First-principles data

B-Ta2O5 in C2/c, neutral H interstitial, 28-atom supercell by r²SCAN => total spin moment ms of the cell 1 μB, maximum spin magnetic moment on a single atom 0.365 μB
tetragonal Y4SiAs2Se in I-4m2, (100) surface plane, slab thickness = 5.7 Å by SOGGA (remark: doubtful: it includes the strain energy of another functional's geometry) => surface energy σ 0.8 J m⁻²